Computed values

PBE+D3(BJ) predicts that GeSSe in P3m1, no. 156 (+1% [1-100] uniaxial strain, lateral dimensions fixed) has a mean distance to the nearest neighbour of 2.482 Å, a shortest distance from Ge to its first shell of neighbours of 2.455 Å and a longest distance from Ge to its first shell of neighbours of 2.546 Å.